Relaxed structures from a DFT study of these cases:
- bis(ethylcyclopentadienyl)ruthenium adsorbed on a full inhibitor layer of (dimethylamino)trimethylsilane (bound by SiMe3(NMe2) + H* → SiC3H9* + C2H7N; 2.8 per nm²) on wurtzite CoO(0001) with 5.7 bridging OH per nm² (a model of cobalt's native oxide)
- the reaction Ru(EtCp)2 → C14H17Ru* + H* (by C-H scission, and then H2O leaves to the gas; Ru(EtCp)2 = bis(ethylcyclopentadienyl)ruthenium) at a full inhibitor layer of (dimethylamino)trimethylsilane (bound by SiMe3(NMe2) + H* → SiC3H9* + C2H7N; 2.8 per nm²) on wurtzite CoO(0001) with 5.7 bridging OH per nm² (a model of cobalt's native oxide)
- the reaction O-H* + Ru(EtCp)2 → O-Ru(EtCp)* + EtCpH (Ru(EtCp)2 = bis(ethylcyclopentadienyl)ruthenium) at a full inhibitor layer of (dimethylamino)trimethylsilane (bound by SiMe3(NMe2) + H* → SiC3H9* + C2H7N; 2.8 per nm²) on wurtzite CoO(0001) with 5.7 bridging OH per nm² (a model of cobalt's native oxide)
- the reaction O-[C3H9Si]* + Ru(EtCp)2 → O-Ru(EtCp)* + [C3H9Si]EtCp (Ru(EtCp)2 = bis(ethylcyclopentadienyl)ruthenium) at a full inhibitor layer of (dimethylamino)trimethylsilane (bound by SiMe3(NMe2) + H* → SiC3H9* + C2H7N; 2.8 per nm²) on wurtzite CoO(0001) with 5.7 bridging OH per nm² (a model of cobalt's native oxide)
- bis(ethylcyclopentadienyl)ruthenium adsorbed on a full inhibitor layer of (dimethylamino)trimethylsilane (bound by SiMe3(NMe2) + H* → SiC3H9* + C2H7N; 2.8 per nm²), less one molecule per cell, on wurtzite CoO(0001) with 5.7 bridging OH per nm² (a model of cobalt's native oxide)
- the reaction Ru(EtCp)2 → C14H17Ru* + H* (by C-H scission, and then H2O leaves to the gas; Ru(EtCp)2 = bis(ethylcyclopentadienyl)ruthenium) at a full inhibitor layer of (dimethylamino)trimethylsilane (bound by SiMe3(NMe2) + H* → SiC3H9* + C2H7N; 2.8 per nm²), less one molecule per cell, on wurtzite CoO(0001) with 5.7 bridging OH per nm² (a model of cobalt's native oxide)
- the reaction O-H* + Ru(EtCp)2 → O-Ru(EtCp)* + EtCpH (Ru(EtCp)2 = bis(ethylcyclopentadienyl)ruthenium) at a full inhibitor layer of (dimethylamino)trimethylsilane (bound by SiMe3(NMe2) + H* → SiC3H9* + C2H7N; 2.8 per nm²), less one molecule per cell, on wurtzite CoO(0001) with 5.7 bridging OH per nm² (a model of cobalt's native oxide)
- the reaction O-[C3H9Si]* + Ru(EtCp)2 → O-Ru(EtCp)* + [C3H9Si]EtCp (Ru(EtCp)2 = bis(ethylcyclopentadienyl)ruthenium) at a full inhibitor layer of (dimethylamino)trimethylsilane (bound by SiMe3(NMe2) + H* → SiC3H9* + C2H7N; 2.8 per nm²), less one molecule per cell, on wurtzite CoO(0001) with 5.7 bridging OH per nm² (a model of cobalt's native oxide)

They can include metastable forms and reference structures, such as a clean host or a free molecule. Learned potentials proposed many of the starting structures, and made any amorphous part.

A slab (C23Co48H58O56RuSi3), relaxed in r2SCAN+rVV10 with the first 40 atoms held:
189
Lattice="12.7368 0 0 -6.3684 11.0304 0 0 0 30" pbc="T T F"
H 1.754 0.906 6
H 8.122 0.905 6.001
H 0.161 3.662 6
H 6.529 3.664 6.001
H -1.429 6.42 6.001
H 4.937 6.42 6
H -3.023 9.176 6.001
H 3.343 9.177 6.001
O 1.616 0.841 6.953
O 7.983 0.842 6.953
O 4.662 0.851 7.036
O 11.029 0.853 7.035
O 0.023 3.599 6.952
O 3.07 3.609 7.035
O 6.391 3.6 6.953
O 9.437 3.61 7.036
O -1.568 6.356 6.953
O 1.477 6.366 7.035
O 4.799 6.357 6.953
O 7.845 6.368 7.035
O -3.161 9.113 6.953
O -0.115 9.124 7.035
O 3.206 9.114 6.953
O 6.253 9.125 7.036
Co -0.131 1.685 7.573
Co 6.237 1.686 7.574
Co -1.722 4.443 7.574
Co 4.645 4.444 7.575
Co -3.314 7.199 7.574
Co 3.053 7.201 7.575
Co -4.906 9.958 7.574
Co 1.461 9.959 7.574
Co 3.227 1.888 7.74
Co 9.595 1.89 7.74
Co 1.635 4.645 7.739
Co 8.002 4.647 7.74
Co 0.044 7.403 7.741
Co 6.411 7.405 7.74
Co -1.549 10.16 7.74
Co 4.818 10.162 7.739
O -0.066 1.796 9.516
O 6.285 1.819 9.526
O -1.658 4.577 9.5
O 4.757 4.605 9.511
O -3.231 7.391 9.545
O 3.123 7.361 9.527
O -4.78 10.056 9.538
O 1.578 10.13 9.502
O 9.549 1.847 9.699
O 3.14 1.87 9.686
O 1.587 4.624 9.683
O 7.954 4.633 9.704
O 0.018 7.309 9.681
O 6.41 7.377 9.696
O -1.569 10.131 9.709
O 4.801 10.11 9.707
Co 1.528 0.872 10.135
Co -0.053 3.659 10.089
Co -1.651 6.417 10.123
Co 4.747 6.46 10.112
Co 7.891 0.931 10.175
Co 6.333 3.653 10.18
Co 0.044 9.172 10.218
Co 3.145 9.204 10.194
Co 3.191 3.729 10.327
Co -3.185 9.202 10.288
Co 4.722 0.943 10.378
Co 11.124 0.919 10.394
Co 9.539 3.699 10.372
Co 1.608 6.443 10.413
Co 7.978 6.467 10.428
Co 6.39 9.204 10.411
O -0.059 3.563 11.994
O -1.656 6.251 12.03
O 4.776 6.445 12.033
O 1.496 0.773 12.072
O 7.832 0.815 12.078
O 6.326 3.547 12.101
O 3.045 9.176 12.112
O 0.129 8.939 12.221
O -3.068 9.255 12.25
O 4.542 1.105 12.326
O 9.519 3.677 12.331
O 3.182 3.84 12.296
O 11.066 0.896 12.38
O 1.607 6.4 12.399
O 8.001 6.483 12.415
O 6.375 9.22 12.386
H -0.691 9.348 12.541
Co -0.016 1.796 12.714
Co 4.877 4.663 12.695
Co 3.236 7.383 12.742
Co 2.918 1.974 12.772
Co -1.551 4.5 12.791
Co -3.046 7.377 12.812
Co 6.346 1.771 12.932
Co 9.335 1.775 12.925
Co -4.722 10.081 12.888
Co 1.428 4.52 12.977
Co 7.818 4.553 13.02
Co -0.143 7.082 13.031
Co 1.565 10.134 13.003
Co 4.603 10.051 13.041
Co 6.27 7.323 13.053
Co -2.251 10.613 13.507
O 1.411 2.619 13.968
O -0.327 10.905 14.045
O 7.851 2.685 14.1
O 4.604 8.174 14.063
O -0.154 5.108 14.196
O 6.17 5.402 14.173
O -1.66 7.615 14.223
O 3.002 10.867 14.274
H -1.706 8.351 14.848
H 1.333 2.654 14.922
H -3.974 8.091 14.91
C -3.731 10.355 14.885
H 4.47 8.162 15.013
H -0.286 10.874 15.005
H 10.682 2.475 15.134
H 7.846 2.609 15.057
H 4.023 3.394 15.203
H 5.527 2.491 15.338
H 11.949 1.281 15.422
H 1.902 6.888 15.421
C -4.204 9.052 15.356
H 0.44 7.843 15.615
Si 5.868 4.964 15.725
Si 9.685 0.292 15.81
C 10.983 1.646 15.788
C 4.959 3.32 15.771
Si -0.004 5.394 15.804
C 2.119 0.247 15.881
H 2.326 1.307 15.896
C 0.98 6.98 16.007
H 7.293 1.003 16.094
H 3.809 6.319 16.096
H 8.235 4.292 16.226
H -2.309 6.204 16.238
H 2.048 4.034 16.338
H -2.185 4.449 16.333
C -4.981 9.203 16.54
H -0.035 9.622 16.463
H 4.945 9.564 16.504
C -1.69 5.384 16.604
C 4.758 6.178 16.617
C 8.18 0.958 16.729
H 0.568 3.098 16.687
C 1.02 4.095 16.709
C 7.464 4.901 16.701
H 5.231 7.156 16.74
H 3.265 9.019 16.716
H 11.133 2.071 16.785
H 4.692 3.049 16.797
H 7.885 5.907 16.798
C 3.943 9.873 16.814
C -5.024 10.592 16.876
H 1.263 7.189 17.043
Ru -2.962 9.921 16.956
H 8.359 1.966 17.117
H 7.289 8.402 17.094
C -0.783 9.729 17.233
H 5.449 0.913 17.521
H 7.931 0.328 17.585
H 4.525 5.803 17.619
H 12.389 0.557 17.67
H 7.304 4.515 17.712
H -1.651 5.42 17.696
H -1.299 7.606 17.698
H 1.086 4.382 17.764
C -1.234 10.954 17.811
C -1.435 8.653 17.902
H 3.99 10.127 17.877
C 0.604 0.16 18.032
H 1.162 1.022 18.408
H 3.124 2.121 18.351
H 6.014 9.413 18.832
C -2.286 9.219 18.898
C -2.155 10.647 18.859
H 4.64 2.409 19.207
C 6.691 10.203 19.16
C 3.619 2.037 19.321
H -5.127 9.725 19.503
H -2.907 8.664 19.586
C 3.612 0.596 19.818
H 3.105 2.694 20.023
H 6.224 10.706 20.009
H 2.594 0.289 20.066
H 4.175 0.538 20.758

A slab (C23Co48H56O55RuSi3), relaxed in r2SCAN+rVV10 with the first 40 atoms held:
186
Lattice="12.7368 0 0 -6.3684 11.0304 0 0 0 30" pbc="T T F"
H 1.754 0.906 6
H 8.122 0.905 6.001
H 0.161 3.662 6
H 6.529 3.664 6.001
H -1.429 6.42 6.001
H 4.937 6.42 6
H -3.023 9.176 6.001
H 3.343 9.177 6.001
O 1.616 0.841 6.953
O 7.983 0.842 6.953
O 4.662 0.851 7.036
O 11.029 0.853 7.035
O 0.023 3.599 6.952
O 3.07 3.609 7.035
O 6.391 3.6 6.953
O 9.437 3.61 7.036
O -1.568 6.356 6.953
O 1.477 6.366 7.035
O 4.799 6.357 6.953
O 7.845 6.368 7.035
O -3.161 9.113 6.953
O -0.115 9.124 7.035
O 3.206 9.114 6.953
O 6.253 9.125 7.036
Co -0.131 1.685 7.573
Co 6.237 1.686 7.574
Co -1.722 4.443 7.574
Co 4.645 4.444 7.575
Co -3.314 7.199 7.574
Co 3.053 7.201 7.575
Co -4.906 9.958 7.574
Co 1.461 9.959 7.574
Co 3.227 1.888 7.74
Co 9.595 1.89 7.74
Co 1.635 4.645 7.739
Co 8.002 4.647 7.74
Co 0.044 7.403 7.741
Co 6.411 7.405 7.74
Co -1.549 10.16 7.74
Co 4.818 10.162 7.739
O -0.014 1.793 9.513
O 6.304 1.832 9.522
O -1.623 4.572 9.498
O 4.752 4.62 9.503
O -3.211 7.332 9.517
O 3.123 7.357 9.52
O -4.81 10.065 9.521
O 1.51 10.102 9.525
O 9.588 1.848 9.701
O 3.199 1.874 9.708
O 8.003 4.614 9.698
O 1.606 4.659 9.69
O 0.03 7.432 9.713
O 6.424 7.372 9.697
O 4.795 10.104 9.702
O -1.583 10.155 9.714
Co 1.579 0.871 10.145
Co 7.923 0.922 10.113
Co -0.016 3.66 10.089
Co 6.347 3.687 10.118
Co -1.594 6.421 10.099
Co 4.751 6.472 10.108
Co 3.123 9.205 10.143
Co -3.203 9.17 10.153
Co 3.198 3.742 10.342
Co 11.173 0.917 10.381
Co 4.773 0.952 10.424
Co 9.587 3.696 10.393
Co 7.993 6.448 10.411
Co 1.588 6.485 10.424
Co 6.38 9.199 10.416
Co -0.021 9.256 10.474
O 7.903 0.858 12.035
O 0.002 3.508 11.985
O 6.331 3.631 12.04
O -1.522 6.243 11.998
O 4.761 6.45 12.026
O 1.661 0.712 12.079
O -3.159 9.007 12.076
O 3.072 9.149 12.067
O 3.209 3.796 12.311
O 11.172 0.876 12.359
O 4.729 0.961 12.437
O 9.607 3.684 12.357
O 7.997 6.419 12.389
O 1.547 6.451 12.419
O 6.407 9.196 12.391
O -0.103 9.312 12.486
Co 0.122 1.741 12.694
Co 6.418 1.854 12.746
Co 4.866 4.681 12.714
Co 3.069 1.896 12.808
Co -1.441 4.512 12.824
Co -3.019 7.21 12.79
Co 3.219 7.365 12.75
Co 1.607 10.151 12.838
Co 9.45 1.773 12.921
Co -0.145 7.364 12.916
Co -4.629 9.988 12.861
Co 1.443 4.511 12.988
Co 7.866 4.535 12.997
Co 4.641 10.027 13.003
Co 6.277 7.299 13.05
Co -1.905 10.11 13.127
O 1.526 2.558 13.959
O 7.825 2.667 14.017
O 4.594 8.163 14.048
O 6.167 5.422 14.159
O -1.637 7.515 14.205
O 3.011 10.908 14.168
O -0.096 4.895 14.27
C -3.371 10.241 14.681
H -3.896 8.02 14.806
H 1.407 2.585 14.91
H -1.74 8.173 14.908
H 7.754 2.605 14.972
H 4.47 8.161 15
H 10.612 2.577 15.1
C -4.033 9.026 15.188
H 11.912 1.394 15.259
H 5.572 2.538 15.339
H 4.08 3.468 15.306
H 2.018 6.73 15.311
H 0.585 7.729 15.505
C 2.534 0.231 15.62
H 2.852 1.263 15.6
Si 9.687 0.332 15.71
C 10.954 1.714 15.686
Si 5.957 5.006 15.732
C 5.045 3.367 15.82
Si 0.109 5.293 15.835
C 1.119 6.874 15.924
H 7.269 0.856 15.975
H 8.367 4.37 16.036
H 0.114 9.676 16.208
H -2.205 6.095 16.285
H 3.918 6.35 16.259
C -4.825 9.313 16.335
H 2.171 3.958 16.381
H 4.99 9.648 16.395
C 8.161 0.977 16.593
H -2.025 4.364 16.556
C 7.621 4.948 16.587
C -4.726 10.71 16.609
H 11.138 2.083 16.699
C -1.545 5.333 16.703
H 8.026 5.961 16.682
C 4.917 6.236 16.683
H 5.388 7.222 16.725
H 3.325 9.068 16.652
C 3.986 9.938 16.719
H 0.701 3.03 16.756
C 1.15 4.027 16.765
Ru -2.75 9.847 16.793
H 8.257 2.035 16.857
H 4.832 3.082 16.854
H 1.442 7.13 16.937
H 7.336 8.593 16.898
C -0.582 9.704 17.033
H 0.03 0.856 17.336
H 5.574 0.863 17.426
H -1.016 7.548 17.423
H 7.983 0.434 17.522
H 7.552 4.534 17.598
C 0.93 0.373 17.729
H 4.793 5.896 17.717
C -1.184 8.579 17.67
C -1.057 10.881 17.682
H 1.229 4.324 17.817
H -1.462 5.486 17.782
H 4.046 10.217 17.774
H 1.558 1.18 18.115
H 3.493 2.075 18.428
H 6.12 9.764 18.535
C -2.035 9.068 18.706
C -1.945 10.499 18.733
C -5.847 10.463 18.86
H -4.997 9.872 19.204
H 4.998 2.182 19.343
C 3.953 1.868 19.397
H -2.62 8.462 19.383
H -6.247 11.025 19.706
C 3.838 0.392 19.757
H 2.794 0.134 19.943
H 3.458 2.489 20.145
H 4.359 0.214 20.705
